Task: estimate the DFT-r2SCAN result for a (010)-oriented surface of CuIrO4 (#65) (O termination above CuIrO2).
Answer: electron work function 7.21 eV

Q: What does DD-RSH-CAM give for an oxygen self-interstitial (O_i) in magnesium diselenite (MgSe2O5) (#60) (remark: further charges may be stable)?
A: The (0/2-) transition level above the valence band is 3.38 eV and the (0/2-) transition level below the conduction band is 2.45 eV.